DFT results

1. W2AlN (tungsten aluminum nitride) (P6_3/mmc), (10-10) facet, film 12.3 angstroms in thickness: PBE DOS near E_F (about ±0.2 eV) 0.512 states/eV per atom